Computed values

According to r2SCAN+rVV10, initially bare Al(110), after adsorbing 6.7 I per nm² (0.90 nm² cell) has a no. of broken back bonds (whole cell) of 0.0. At the r2SCAN+rVV10 level, β-Si3N4(10-10) after exchange of 3.0 N/nm² for F at a F:N ratio of 3:1, starting from the bare surface (1.32 nm² cell) (remark: a rebuilt layer, which a real surface needn't reach) shows a no. of broken back bonds (whole cell) of 3. At the r2SCAN+rVV10 level, initially clean m-HfO2(-111) with an adsorbed HCl density of 3.1 × 10¹⁴ cm⁻² (1.31 nm² cell) (remark: a rebuilt layer, which a real surface needn't reach) shows a no. of broken back bonds (whole cell) of 1. According to r2SCAN+rVV10, the Ru(0001) slab with a (2×2) O_hcp adlayer at ¼ ML and 7.9 added F adatoms per nm² (1.01 nm² cell) has a no. of broken back bonds (whole cell) of 0.0. According to r2SCAN+rVV10, initially bare Pt(111), after adsorbing 5.0 I per nm² (0.80 nm² cell) (remark: r2SCAN+rVV10's magnetism here may be an artefact) has a no. of broken back bonds (whole cell) of 0.0. At the r2SCAN+rVV10 level, hydroxylated α-Al2O3(0001), with 15.3 bridging OH per nm², after adsorbing 1.5 HF per nm² (1.37 nm² cell) (remark: a rebuilt layer, which a real surface needn't reach) shows a no. of broken back bonds (whole cell) of 4. At the r2SCAN+rVV10 level, initially bare Ni(100), after adsorbing 16.7 S per nm² (0.96 nm² cell) (remark: a rebuilt layer, which a real surface needn't reach; its electronic state is in doubt) shows a no. of broken back bonds (whole cell) of 62. According to r2SCAN+rVV10, N/Cu(110) with 5.6 N atoms nm⁻² adsorbed on the originally clean surface (0.72 nm² cell) (remark: a rebuilt layer, which a real surface needn't reach) has a no. of broken back bonds (whole cell) of 12. According to r2SCAN+rVV10, a rearranged form of bare β-Ga2O3(010), after adsorbing 2.9 H per nm² (1.37 nm² cell) (remark: a rebuilt layer, which a real surface needn't reach) has a no. of broken back bonds (whole cell) of 16. At the r2SCAN+rVV10 level, the surface formed by adsorbing HF on bare AlN(10-10) at an areal density of 4.3 nm⁻² (0.93 nm² cell) shows a no. of broken back bonds (whole cell) of 0.0. At the r2SCAN+rVV10 level, S/Mo(100) with 1.3 S atoms nm⁻² adsorbed on the originally clean surface (0.79 nm² cell) (remark: a rebuilt layer, which a real surface needn't reach; r2SCAN+rVV10's magnetism here may be an artefact) shows a no. of broken back bonds (whole cell) of 1. According to r2SCAN+rVV10, monolayer MoS2, after adsorbing 5.7 F per nm² (1.40 nm² cell) (remark: a rebuilt layer, which a real surface needn't reach; its electronic state is in doubt) has a no. of broken back bonds (whole cell) of 8. At the r2SCAN+rVV10 level, the (0001) face of 4H-SiC, each outermost silicon atom capped by one OH, after exchanging 3.1 OH per square nanometer for fluorine (0.98 nm² cell) (remark: on the hexagonally stacked one of this polytype's two terraces; the starting surface has a lower form) shows a no. of broken back bonds (whole cell) of 0.0. According to r2SCAN+rVV10, initially clean Si(100)-p(2×2) with buckled dimers after adsorption of 3.4 H atoms per nm² (1.18 nm² cell) has a no. of broken back bonds (whole cell) of 0.0. According to r2SCAN+rVV10, initially bare W(110), after adsorbing 4.7 F per nm² (0.85 nm² cell) has a no. of broken back bonds (whole cell) of 0.0. At the r2SCAN+rVV10 level, a rearranged form of hydroxylated hexagonal La2O3(0001), with OH, after adsorbing 6.7 HCl per nm² (1.20 nm² cell) (remark: a rebuilt layer, which a real surface needn't reach) shows a no. of broken back bonds (whole cell) of 22. At the r2SCAN+rVV10 level, (0001)-oriented GaN with OH (θ = 0.75) and H2O (θ = 0.25) on separate top Ga atoms, after Cl-for-OH substitution at an areal density of 5.7 × 10¹⁴ cm⁻² (1.05 nm² cell) (remark: a rebuilt layer, which a real surface needn't reach; the polar slab has an unscreened field; the starting surface has a lower form) shows a no. of broken back bonds (whole cell) of 3. At the r2SCAN+rVV10 level, initially bare bixbyite In2O3(111), after adsorbing 3.4 HCl per nm² (1.78 nm² cell) shows a no. of broken back bonds (whole cell) of 0.0. At the r2SCAN+rVV10 level, a reconstruction of the F-bearing fluorinated (-111) facet of m-ZrO2, after HF adsorption (1.5 molecules nm⁻²) (1.33 nm² cell) shows a no. of broken back bonds (whole cell) of 0.0. According to r2SCAN+rVV10, F-bearing a-SiO2 + 5.5 HF(ads)/nm² in a rearranged geometry (1.45 nm² cell) (remark: a rebuilt layer, which a real surface needn't reach; one patch of a glass that a learned potential made) has a no. of broken back bonds (whole cell) of 9. At the r2SCAN+rVV10 level, fluorinated wurtzite ZnO(0001), with 5.6 bridging F per nm², after replacing 3.7 O per nm² by 2 F each (1.08 nm² cell) (remark: the polar slab has an unscreened field) shows a no. of broken back bonds (whole cell) of 0.0. According to r2SCAN+rVV10, rearranged OH-terminated amorphous InGaZnO4 with 5.2 OH/nm² replaced by Cl (1.16 nm² cell) (remark: a rebuilt layer, which a real surface needn't reach; one patch of a glass that a learned potential made) has a no. of broken back bonds (whole cell) of 4. According to r2SCAN+rVV10, TiN(111), with a full layer of O in the places of the next N, after adsorbing 3.2 Cl per nm² (0.93 nm² cell) (remark: a rebuilt layer, which a real surface needn't reach) has a no. of broken back bonds (whole cell) of 9. At the r2SCAN+rVV10 level, the previously adsorbate-free (110) face of rutile-structure TiO2 in which 2 chlorine atoms take the place of each of 5.2 oxygen atoms per nm² (1.15 nm² cell) (remark: a rebuilt layer, which a real surface needn't reach; sensitive to the slab's thickness) shows a no. of broken back bonds (whole cell) of 3.